Simulation summary

With BEEF-vdW, we obtain for monoclinic V2Mo5 [#12] an electronic density of states near the Fermi level (within about 0.2 eV) of 0.578 states/eV per atom.
Calculations on the (100) surface of Pt2Ni [I4/mmm] (5.4 Å film) with N12 yield an electronic density of states near the Fermi level (within about 0.2 eV) of 1.662 states/eV per atom, a DOS spin polarization near E_F of -47.27 % and a highest spin moment of any atom of 0.832 μB.
With DFT (r2SCAN), we obtain for hexagonal Mg5Zn [#187] an electronic density of states near the Fermi level (within about 0.2 eV) of 0.353 states/eV per atom.
With DFT (PBEsol), we obtain for a (10-11) slab of Ti2Ta (about 9 Å thick, with Hf for the outermost Ti) an electronic density of states near the Fermi level (within about 0.2 eV) of 1.499 states/eV per atom.
With rev-vdW-DF2, we obtain for a (001) slab of Ti5O2 (about 8 Å thick, with V for the outermost Ti) an electronic density of states near the Fermi level (within about 0.2 eV) of 0.845 states/eV per atom.
With r2SCAN+SOC, we obtain for the rhombohedral SnSb3 (10-11) surface [#166] (12.3 Å film) (remark: doubtful) an electronic density of states near the Fermi level (within about 0.2 eV) of 0.339 states/eV per atom.
Calculations on the orthorhombic Ir3B2 (010) surface [#43] (12.0 Å film) with DFT (PBEsol) yield an electronic density of states near the Fermi level (within about 0.2 eV) of 0.643 states/eV per atom.
Calculations on the hexagonal Zr3CoNi2Al3 (10-10) surface [#189] (11.7 Å film) with DFT (PBEsol) yield an electronic density of states near the Fermi level (within about 0.2 eV) of 0.822 states/eV per atom.
Calculations on the tetragonal NbAu4Ag (110) surface [#123] (8.1 Å film) with hybrid DFT (HSE06) yield an electronic density of states near the Fermi level (within about 0.2 eV) of 0.446 states/eV per atom.
With DFT (PBEsol), we obtain for the hexagonal FeCN2 (11-20) surface [#194] (6.1 Å film) (remark: not the ground state) an electronic density of states near the Fermi level (within about 0.2 eV) of 0.470 states/eV per atom, a DOS spin polarization near E_F of -28.66 % and a highest spin moment of any atom of 2.533 μB.
With hybrid DFT (HSE06), we obtain for the trigonal Au4In3Sb3 (11-20) surface [#156] (4.6 Å film) an electronic density of states near the Fermi level (within about 0.2 eV) of 0.403 states/eV per atom.
Calculations on the tetragonal TaNb8 (100) surface [#139] (14.7 Å film) with DFT (PBEsol) yield an electronic density of states near the Fermi level (within about 0.2 eV) of 1.144 states/eV per atom.
Calculations on tetragonal BaIn2Ga2 [#139] with OFR2 yield an electronic density of states near the Fermi level (within about 0.2 eV) of 0.237 states/eV per atom.
Calculations on the tetragonal Fe4Rh5Zn (110) surface [#123] (4.2 Å film) with hybrid DFT (HSE06) yield an electronic density of states near the Fermi level (within about 0.2 eV) of 0.330 states/eV per atom, a DOS spin polarization near E_F of -23.27 % and a highest spin moment of any atom of 3.680 μB.
Calculations on a (100) slab of CaMgPd (about 14 Å thick, with Cd for the outermost Mg) with DFT (PBEsol) yield an electronic density of states near the Fermi level (within about 0.2 eV) of 0.405 states/eV per atom.
With BEEF-vdW, we obtain for the orthorhombic YRuSi (010) surface [#62] (4.3 Å film) an electronic density of states near the Fermi level (within about 0.2 eV) of 0.612 states/eV per atom.
Calculations on the tetragonal CaAg3In (100) surface [#107] (8.2 Å film) with DFT (r2SCAN) (remark: doubtful) yield an electronic density of states near the Fermi level (within about 0.2 eV) of 0.499 states/eV per atom.
With HISS, we obtain for a (010) slab of Sc2Ni2Zn (about 8 Å thick (on the ordered crystal's own axes), with Ir for the outermost Ni) an electronic density of states near the Fermi level (within about 0.2 eV) of 0.424 states/eV per atom.
With DFT (r2SCAN), we obtain for the (001) surface of Pd8InGa2 [Immm] (18.2 Å film) an electronic density of states near the Fermi level (within about 0.2 eV) of 0.365 states/eV per atom.
With DFT (PBEsol), we obtain for the (001) surface of CaPd4Ge2 [P42/mnm] (5.8 Å film) an electronic density of states near the Fermi level (within about 0.2 eV) of 0.385 states/eV per atom.
Calculations on the (100) surface of Au3InSb2 [I4/mmm] (5.9 Å film) with BEEF-vdW (remark: doubtful) yield an electronic density of states near the Fermi level (within about 0.2 eV) of 0.547 states/eV per atom.
With DFT (r2SCAN), we obtain for a (001) slab of MgPd2As (about 8 Å thick (on the ordered crystal's own axes), with Zn for the outermost Mg) an electronic density of states near the Fermi level (within about 0.2 eV) of 0.450 states/eV per atom.
Calculations on the tetragonal Zr2Rh2In (100) surface [#127] (7.5 Å film) with r2SCAN+D3(BJ)-ATM+SOC yield an electronic density of states near the Fermi level (within about 0.2 eV) of 0.600 states/eV per atom.
With DFT (r2SCAN), we obtain for the (001) surface of Y3Pt2Ga4 [C2/m] (15.4 Å film) an electronic density of states near the Fermi level (within about 0.2 eV) of 0.514 states/eV per atom.
With DFT (PBEsol), we obtain for the (100) surface of MgPtPd4 [Cmmm] (3.9 Å film) an electronic density of states near the Fermi level (within about 0.2 eV) of 1.275 states/eV per atom.
Calculations on the (110) surface of ScAuZnAl [F-43m] (11.4 Å film) with DFT (PBEsol) yield an electronic density of states near the Fermi level (within about 0.2 eV) of 0.422 states/eV per atom.
With AM05, we obtain for the (010) surface of Sr6N2OF3 [C2/m] (5.6 Å film) (remark: doubtful: the average over energy may be far from the value at the Fermi level itself, and can even change the other way) an electronic density of states near the Fermi level (within about 0.2 eV) of 0.164 states/eV per atom.
With HSE12s, we obtain for the (11-20) surface of CaNbB4 [P6/mmm] (9.3 Å film) an electronic density of states near the Fermi level (within about 0.2 eV) of 0.286 states/eV per atom.
With DFT (LDA), we obtain for the (110) surface of TaMnRuGa [F-43m] (6.4 Å film) an electronic density of states near the Fermi level (within about 0.2 eV) of 0.903 states/eV per atom, a DOS spin polarization near E_F of -29.42 % and a highest spin moment of any atom of 2.550 μB.
With rev-vdW-DF2, we obtain for a (100) slab of BaAu3Ge (about 12 Å thick (on the ordered crystal's own axes), with Ag for the outermost Au) an electronic density of states near the Fermi level (within about 0.2 eV) of 0.475 states/eV per atom.
Calculations on the tetragonal MgMnPd6 (100) surface [#107] (3.9 Å film) with DFT (r2SCAN) yield an electronic density of states near the Fermi level (within about 0.2 eV) of 0.590 states/eV per atom, a DOS spin polarization near E_F of 0.47 % and a highest spin moment of any atom of 4.224 μB.
With DFT (r2SCAN), we obtain for the trigonal RhPt2Ga2 (11-20) surface [#164] (8.2 Å film) an electronic density of states near the Fermi level (within about 0.2 eV) of 0.464 states/eV per atom.